Calculated properties

Compound; Space group; Case; Theory; Remark; Result
triclinic Ta2WSnS8; P1; P_S defect (site 4 of 8), 1 in 16; SOGGA11; -; N(E) within ~0.4 eV of E_F 0.311 states/eV per atom
orthorhombic Au3In4Sb2; Immm; (010)-oriented surface, 4.7 Å film; mBEEF; doubtful; N(E) within ~0.2 eV of E_F 0.350 states/eV per atom